* diffusion of Fe along the Cu(111)–β-Si₃N₄(0001) coincidence boundary, matched at 9:1 surface cells, rotated by 0°, Si3N4 strained by -0.3% and -0.3%: RPBE (remark: the same calculation in r2SCAN missed its lab check; an idealized interface) Fe–V pair migration energy along [-101] (Cu sites) 1.35 eV, Fe–V pair migration energy along [1-21] (Cu sites) 1.35 eV